Calculations on AlNiFeV in F-43m with r2SCAN yield a real dielectric function ε_1(633 nm) of 15 and an ε_2 at 633 nm of 29.

With r2SCAN, we obtain for MgSc8C5 in C2/m a shear modulus of 52.4 GPa, a modulus of elasticity in tension of 132 GPa, a Poisson's ratio (μ) of 0.26, a volumetric mass density of 3.13 g/cm³, a bulk modulus B of 88.9 GPa and a universal anisotropic index of 0.74.

Calculations on Ag2GeF7 in C2/c with r2SCAN yield an avg. Bader vol. (Ag) of 18.6 Å^3, an avg. Bader vol. (Ge) of 5.4 Å^3 and an avg. Bader vol. (F) of 14.5 Å^3.

Calculations on NiTb2BaO5 in Immm with r2SCAN+U yield a Ni quadrupolar coupling magnitude of 51.4 MHz and a highest pure quadrupole resonance frequency of nickel of 25.7 MHz.

With r2SCAN+rVV10 shifted to the HSE06 gap, we obtain for cubic PtK2Br6 in Fm-3m a n_∞ of 2.13, an ε_∞ of 4.52, a n at 589 nm of 2.33, a direct-transition absorption onset at α = 1 × 10⁴ cm⁻¹ of 2.66 eV, a computed optical absorption onset relative to E_g of 0.67 eV and a direct-transition absorption onset at α = 10 × 10⁴ cm⁻¹ of 2.84 eV.

With r2SCAN, we obtain for WSr2O5 in Cmcm a W–O nearest-neighbor distance of 1.85 Å and a Sr–O nearest-neighbor distance of 2.37 Å.

With r2SCAN, we obtain for Nb5Te4 in I4/m a DOS(E_F) of 0.57 per eV per atom.

With r2SCAN, we obtain for GaInMn4C2 in P-6m2 a CIELAB lightness of 78, a CIELAB a* (+ red, − green) of -2, a b* (CIELAB color) of 6 and a chroma (C*_ab) of 6.